formula, space group, method, electron effective mass me* along the b direction [m_e], electron effective mass along a direction 10° from the reciprocal axis c* [m_e]
C32H36Cl2N4O4Ru, P-1, r2SCAN+rVV10, 2.3, 39